Ti₃Te (Cmcm, #63) by MACE-MPA-0 (machine-learned potential) => atomic volume 18 Å³/atom
Cu₆ZnGa (P6̄m2, #187) by r²SCAN+SOC => density of electronic states g(E) within roughly 0.2 eV on either side of the Fermi level 0.276 states/eV per atom